DFT results

Li3ErAs2 [P-3m1] by DFT-r2SCAN -> volume per atom 17.1 Å³ per atom
Sr<sub>4</sub>Ca<sub>4</sub>CuCo<sub>7</sub>O<sub>24</sub> [#8] by r2SCAN+U -> volume per atom 10.9 Å³ per atom
NiRh<sub>9</sub>Ir<sub>2</sub> [#123] by DFT-r2SCAN -> volume per atom 13.6 Å³ per atom
Tl<sub>2</sub>HgSn<sub>3</sub>Br<sub>8</sub> [#160] by r2SCAN+rVV10 -> volume per atom 39.0 Å³ per atom
Y<sub>2</sub>RuGa<sub>3</sub> [#166] by DFT-r2SCAN -> volume per atom 18.5 Å³ per atom
CePtSb [#216] by r2SCAN+rVV10 -> volume per atom 25.4 Å³ per atom
Sc<sub>6</sub>CoNi<sub>2</sub> [#71] by DFT-r2SCAN -> volume per atom 18.7 Å³ per atom
Sn<sub>4</sub>AsTe<sub>2</sub>S [#10] by r2SCAN+rVV10 -> volume per atom 27.3 Å³ per atom